- ScNi4B (P6/mmm, #191): r2SCAN Fermi-level DOS projected onto Sc 3d orbitals (per eV per Sc atom) 0.35, Fermi-level DOS projected onto Ni 3d orbitals (per eV per Ni atom) 0.37, Fermi-level DOS projected onto B 2p orbitals (per eV per B atom) 0.24
- C5H6N2O2S (P-1, #2): r2SCAN+rVV10 average Bader charge of C 0.19 e, average Bader charge of H 0.23 e, average Bader charge of O -1.40 e, average Bader charge of N -1.38 e, average Bader charge of S 3.24 e
- Y2Pt9Sn (P4/mmm): r2SCAN ε2^inter(3 eV) 17, ε2^inter(5 eV) 8.7
- ZnC2S2O6F6 (R-3, #148): r2SCAN+rVV10 energy offset between the first and second valence bands 0.08 eV
- TaW2 (C2/m, #12): r2SCAN 450 nm reflectance 52 %, 550 nm reflectance 53 %, 633 nm reflectance 57 %, 650 nm reflectance 58 %
- RbGeVSe3 (P21/m, #11): r2SCAN+rVV10 principal EFG component Vzz at the Rb site -5.02 ×10²¹ V/m², EFG asymmetry (Rb) 0.65, abs(CQ) for Rb 16.2 MHz, frequency of the uppermost Rb NQR line 8.66 MHz, principal EFG component Vzz at the Ge site -9.32 ×10²¹ V/m², EFG asymmetry (Ge) 0.17
- Cd6TiO8 (Fm-3m, #225): r2SCAN with spin–orbit coupling energy separation between the VBM and the split-off band 0.019 eV, SOC-induced valence-band spin splitting 0.00 meV, spin-splitting parameter α of the valence band 0.00 eV Å, magnitude of the conduction-band spin splitting 0.00 meV, conduction-band spin-splitting coefficient α 0.00 eV Å
- RbCoAsO4 (R-3): r2SCAN+U shifted to the HSE06 gap no(589 nm) 1.75, nc(589 nm) 1.73
- SrLaCu2 (R3m, #160): r2SCAN+rVV10 bulk modulus 31 GPa
- USnF6 (P2/c): r2SCAN+rVV10 ΔE_hull 0.0 meV/atom, cohesive energy 5.28 eV per atom, crystal density 6.45 g/cm3, E_form (SOC) -3.428 eV per atom
- Ca6Pd2Ga (Immm, #71): r2SCAN μ0M 0.032 T, Fermi-level spin polarization -33 %
- HfZrFeNi (F-43m, #216): r2SCAN Hf 5d electron count per atom (filled states) 3.1, barycentre of the filled part of the Hf 5d band referenced to the Fermi energy -2.48 eV, Zr 4d electron count per atom (filled states) 3.2, barycentre of the filled part of the Zr 4d band referenced to the Fermi energy -2.49 eV, Fe 3d electron count per atom (filled states) 6.9, barycentre of the filled part of the Fe 3d band referenced to the Fermi energy -1.82 eV